Calculated properties

Ba₂RhO₄ [I4₁/acd, No. 142] by r²SCAN -> first moment of the normalized phonon density of states 251 cm-1, Debye characteristic temperature from the first moment of the phonon spectrum 481 K, largest phonon DOS gap 37 cm-1, ZPVE 46.6 meV per atom, cV(298 K) 0.342 J/(g K)
α-FeO(OH) by r²SCAN+U -> average frequency weighted by the Fe partial VDOS 251 cm-1, average frequency weighted by the O partial VDOS 444 cm-1, average frequency weighted by the H partial VDOS 1659 cm-1
Gd₃Cu₃Sb₄ [I4̄3d, No. 220] by r²SCAN -> first moment of the normalized phonon density of states 123 cm-1, Debye characteristic temperature from the first moment of the phonon spectrum 236 K, largest phonon DOS gap 7 cm-1, ZPVE 22.8 meV per atom, cV(298 K) 0.210 J/(g K)
X2-Sc₂SiO₅ by r²SCAN -> average frequency weighted by the Sc partial VDOS 276 cm-1, average frequency weighted by the Si partial VDOS 597 cm-1, average frequency weighted by the O partial VDOS 478 cm-1
C₂H₄K₂N₈O₂ [P2₁/c, No. 14] by r²SCAN+rVV10 -> average frequency weighted by the K partial VDOS 122 cm-1, average frequency weighted by the C partial VDOS 954 cm-1, average frequency weighted by the O partial VDOS 358 cm-1, average frequency weighted by the N partial VDOS 701 cm-1, average frequency weighted by the H partial VDOS 1691 cm-1
FeAuO₄ [I4₁md, No. 109] by r²SCAN+U -> average frequency weighted by the Fe partial VDOS 248 cm-1, average frequency weighted by the Au partial VDOS 197 cm-1, average frequency weighted by the O partial VDOS 450 cm-1
GaZr₄N₃ [P6₃/mmc, No. 194] by r²SCAN -> average frequency weighted by the Ga partial VDOS 132 cm-1, average frequency weighted by the Zr partial VDOS 199 cm-1, average frequency weighted by the N partial VDOS 483 cm-1
KLi₃Fe(C₂O₄)₃ [C2/c, No. 15] by r²SCAN+U -> average frequency weighted by the K partial VDOS 73 cm-1, average frequency weighted by the Li partial VDOS 368 cm-1, average frequency weighted by the Fe partial VDOS 204 cm-1, average frequency weighted by the C partial VDOS 968 cm-1, average frequency weighted by the O partial VDOS 498 cm-1
CaMg5P4 [P-3m1] by r²SCAN -> average frequency weighted by the Ca partial VDOS 171 cm-1, average frequency weighted by the Mg partial VDOS 237 cm-1, average frequency weighted by the P partial VDOS 245 cm-1
La3(BO3)S3 [P-1] by r²SCAN -> average frequency weighted by the La partial VDOS 120 cm-1, average frequency weighted by the B partial VDOS 885 cm-1, average frequency weighted by the O partial VDOS 456 cm-1, average frequency weighted by the S partial VDOS 214 cm-1
AgMg2WO6 [P1] by r²SCAN -> first moment of the normalized phonon density of states 354 cm-1, Debye characteristic temperature from the first moment of the phonon spectrum 680 K, largest phonon DOS gap 63 cm-1, ZPVE 65.9 meV per atom, cV(298 K) 0.439 J/(g K)
YAlO₃ [R3̄c, No. 167] by r²SCAN -> average frequency weighted by the Y partial VDOS 169 cm-1, average frequency weighted by the Al partial VDOS 447 cm-1, average frequency weighted by the O partial VDOS 463 cm-1
CaV₄O₉ [P4/n, No. 85] by r²SCAN+U -> average frequency weighted by the Ca partial VDOS 211 cm-1, average frequency weighted by the V partial VDOS 359 cm-1, average frequency weighted by the O partial VDOS 449 cm-1
RhAsP [P21/c] by r²SCAN -> average frequency weighted by the Rh partial VDOS 210 cm-1, average frequency weighted by the As partial VDOS 204 cm-1, average frequency weighted by the P partial VDOS 346 cm-1
ilmenite NaBiO₃ by r²SCAN -> average frequency weighted by the Na partial VDOS 184 cm-1, average frequency weighted by the Bi partial VDOS 150 cm-1, average frequency weighted by the O partial VDOS 402 cm-1
rhombohedral LaWN₃ by r²SCAN -> average frequency weighted by the La partial VDOS 120 cm-1, average frequency weighted by the W partial VDOS 178 cm-1, average frequency weighted by the N partial VDOS 489 cm-1